Within HSE06@PBE, a (10-10)-oriented surface of In2AlGa3N6 (space group P31m) (d_slab = 9.9 Å) is found to have an ionisation energy of 6.25 eV.
Within SevenNet-0 (machine-learned potential), ordered Mg0.125Cd0.125Zn0.75O (space group Pm) is found to have a bulk modulus K of 125 GPa.
Within GGA-PBEsol, CsRbPt3S4 (space group Fmm2) is found to have a static dielectric constant ε0 of 10.2.
Within GGA-PBE, a (001)-oriented surface of SrCrO4 (strontium chromate) (space group P2_1/c) (d_slab = 6.9 Å) (remark: doubtful) is found to have a conduction band minimum below the vacuum level of 4.93 eV.
Within HSE06@PBE, the (11-20) surface of NaYS2 (space group R-3m) (7.9 Å film) is found to have a theoretical Eg^dir of 3.601 eV.
The point defect Va_{Ta}⁰ in a sheet of WTaSe4 (relative to the pure elements, supercell of 36 atoms) was studied in SevenNet-l3i5 (machine-learned potential), where its formation enthalpy equals 3.31 eV.
Within DFT-LDA, the (100) surface of B3N2P (space group Imm2) (4.1 Å film) is found to have a mean NN distance of 1.573 Å, a slab thickness d between the centres of the outermost atoms of 3.502 Å and a minimum distance between any two atoms of 1.460 Å.
A neutral Si-on-Ge antisite (site 1 of 2) in GeSiC2 (space group P3m1) (under -1% of biaxial strain in the (0001) plane, 32-atom cell) was studied in GGA-PBEsol, where its mean outward relaxation of the nearest neighbours around the defect equals -0.059 Å and its maximum host-atom displacement equals 0.068 Å.
Within optB88-vdW, a (110)-oriented surface of rock-salt tantalum carbide (d_slab = 9.4 Å) (remark: doubtful: it includes the strain energy of another functional's geometry) is found to have a surface formation energy of 3.44 J/m2. As measured, TaC (phase not stated) has a mean surface energy of 1.29 J/m² (1373 K).
Li3Hg (space group Fm-3m) was studied in PW91, where its theoretical Eg equals 0.00 eV.
A neutral Al-on-Sb antisite in AlSb (space group Cmc21) (under -1% of biaxial strain in the (10-10) plane, 32-atom cell, Sb-rich) was studied in PET-OMat-S+D3(BJ) (machine-learned potential), where its formation enthalpy equals 2.46 eV.
The point defect Va_{As}⁰ in Ga3AsSb2 (space group P3m1) (+3% biaxial strain in the (0001) plane (cubic {111}), 24-atom supercell, referenced to the pure elements) was studied in GGA-PBE (remark: doubtful: it includes the strain energy of another functional's geometry), where its formation enthalpy equals 2.13 eV.